Simulation summary

[PBEsol ΔSCF on r²SCAN+rVV10 geometries] hydroxylated monoclinic HfO2(-111), with 2.3 terminal OH and 2.3 bridging OH per nm², Hf atom (in C7H12HfNO; bonded to O, N and 5 C, and to 2 O of the surface) of the adsorbed product of the step O-Hf(C5H5)(NMe2)2* + H2O → O-Hf(C5H5)(NMe2)(OH)* + HNMe2 (earlier: HfCp(NMe2)3 binds at O-H and loses NMe2 as HNMe2), coverage 0.76 per nm² (remark: its lab check passed, but had no case like this; its calibration, in a metal, may not carry over; the product may have lower forms; less sure for a transition metal in a compound): core-level Hf 4f7/2 binding energy (from the vacuum level of the adsorbate-free surface, calibrated to one measured line) = 20.91 eV